Simulation summary

a 6-atom In cluster on bare rutile TiO2(110) (lowest form found, unreacted with the surface) was studied in DFT (PBEsol) (remark: the same calculation in r2SCAN+rVV10 missed its lab check; a larger cell may hold a lower, longer shape; depends on the slab's thickness), where its average adatom–adatom binding energy per atom of the cluster, isolated-adatom reference (positive = attractive) equals -0.44 eV, its energy required to detach a single atom from the cluster onto the bare surface as an isolated adatom equals -0.57 eV, its Eb = (E_slab + n E_atom − E_cluster/slab)/n equals 2.24 eV, its energy required to break up into separate 4- and 2-atom clusters on the surface equals -0.77 eV and its energy required to break up into separate 3- and 3-atom clusters on the surface equals -0.93 eV.
Ta_2 on F-terminated TiN(111), F filling every site of the next N layer (lowest-energy motif found, surface reactions not excluded) was studied in DFT (PBEsol) (remark: the same calculation in r2SCAN+rVV10 missed its lab check; it reacts with the surface, and a lower structure may well be missing; an idealized termination), where its average adatom–adatom binding energy per atom of the cluster, isolated-adatom reference (positive = attractive) equals 1.19 eV, its per-atom energy with the bulk metal as zero equals 3.06 eV and its Eb = (E_slab + n E_atom − E_cluster/slab)/n equals 5.87 eV.